First-principles data

formula	symmetry	functional	result
C10H21Br2N3	P2_1	r2SCAN+rVV10	C 2p PDOS per atom integrated over occupied states 2.9; mean energy of the filled carbon 2p states measured from the valence band edge -5.03 eV; H 1s PDOS per atom integrated over occupied states 0.6; mean energy of the filled hydrogen 1s states measured from the valence band edge -5.32 eV; N 2p PDOS per atom integrated over occupied states 3.2; mean energy of the filled nitrogen 2p states measured from the valence band edge -6.59 eV
SrRh6Se8	R-3	r²SCAN	Rh 4d PDOS per atom integrated over occupied states 8.1; rhodium 4d band centre (filled states only, Fermi level at zero) -2.74 eV; Se 4p PDOS per atom integrated over occupied states 4.4; selenium 4p band centre (filled states only, Fermi level at zero) -4.16 eV
Ti4In5Al	P4/m	r²SCAN	Al 3p PDOS per atom integrated over occupied states 2.4; aluminum 3p band centre (filled states only, Fermi level at zero) -3.28 eV
Cu2ZrTeSe2	C2/m	r²SCAN	Cu 3d PDOS per atom integrated over occupied states 9.7; mean energy of the filled copper 3d states measured from the valence band edge -2.92 eV; Zr 4d PDOS per atom integrated over occupied states 2.9; Te 5s PDOS per atom integrated over occupied states 1.8; mean energy of the filled tellurium 5s states measured from the valence band edge -12.08 eV; Te 5p PDOS per atom integrated over occupied states 4.6